Computed values

orthorhombic WRh2Ir (Cmcm) | r2SCAN | mean Bader basin volume (W) 12.7 Å³ | mean Bader basin volume (Rh) 14.0 Å³ | mean Bader basin volume (Ir) 16.1 Å³
InGaSn2S5 (Cmc21) | r2SCAN+rVV10 | theoretical least direct gap with spin-orbit coupling 1.28 eV
tetragonal Ga3Bi (P4mm) | r2SCAN | reflectance (450 nm) 77 % | reflectance (550 nm) 79 % | reflectance (633 nm) 74 % | reflectance (650 nm) 73 %
triclinic InPO4·H2O (P-1) | r2SCAN | nearest neighbours (H–O) 0.98 Å | nearest neighbours (P–O) 1.51 Å | nearest neighbours (In–O) 2.08 Å